Calculated properties

1. (11-20)-oriented ordered K0.5Na0.5CuTe surface (space group P-3m1), 8.8 Å thick film: HISS electron affinity 2.26 eV